DFT results

## Sb4 Se1 Te2 in R-3m, temperature: 300, doping: 20
LDA results
electron conductivity effective mass m*c (n = 10²⁰ cm⁻³, T = 300 K): 0.16 m_e
n-type Fermi surface complexity factor Nv*K* at 10²⁰ cm⁻³ and 300 K: 18.3
maximum n-type power factor along the best axis at 300 K (τ = 10 fs): 35.0 μW/(cm K²)
p-type conductivity mass at 300 K and a doping level of 10²⁰ cm⁻³: 0.09 m_e
complexity factor Nv*K* at a hole doping level of 10²⁰ cm⁻³ and T = 300 K: 16.0

## silver bismuth telluride (AgBiTe2) in R-3m, temperature: 300, doping: 20
r²SCAN results
electron conductivity effective mass m*c (n = 10²⁰ cm⁻³, T = 300 K): 0.19 m_e
n-type Fermi surface complexity factor Nv*K* at 10²⁰ cm⁻³ and 300 K: 10.8
maximum n-type power factor along the best axis at 300 K (τ = 10 fs): 20.4 μW/(cm K²)
p-type conductivity mass at 300 K and a doping level of 10²⁰ cm⁻³: 0.22 m_e
complexity factor Nv*K* at a hole doping level of 10²⁰ cm⁻³ and T = 300 K: 22.3
p-type PF_max (best axis, 300 K, τ = 10 fs): 54.3 μW/(cm K²)